Computed values

PET-OMat-S (machine-learned potential) run on IrZn2Cu4 in R3m finished: modulus of rigidity (Hill average) = 42.40 GPa, Young's modulus E in the Hill approximation = 115.3 GPa, elastic stiffness c11 = 216.8 GPa, elastic stiffness c12 = 114.1 GPa, elastic stiffness c13 = 90.60 GPa, elastic stiffness c33 = 209.8 GPa
HSE06 run on tetragonal intermetallic Ni8Al in I4/mmm finished: DOS within ~0.2 eV of EF = 0.251 states/eV per atom, spin polarization near the Fermi level = -16.57 %, maximum atom-resolved spin moment = 0.820 μB
HSE03 run on copper chloride (CuCl2), 2D sheet, +2.4% in-plane uniaxial strain perpendicular to the shortest lattice vector (remark: doubtful: this k-mesh is coarse for a metal) finished: VBM depth below vacuum = 7.77 eV
HSE06+D3(BJ) run on TiVPtS6 in Cm, -2% biaxial strain in the (010) plane finished: maximum atom-resolved spin moment = 1.170 μB
HSE06 run on tetragonal intermetallic Sc3HfZn4 in P4/mmm finished: ΔEf = -0.34 eV per atom
rev-vdW-DF2 run on trigonal WV2S4Se2 in P3m1 finished: ΔEf = -0.86 eV per atom
PBEsol run on orthorhombic intermetallic FeCoNi3 in Cmcm finished: calculated E_gap = 0.00 eV
LDA (VWN) run on 1T-LiTiS2 finished: DOS within ~0.4 eV of EF = 0.460 states/eV per atom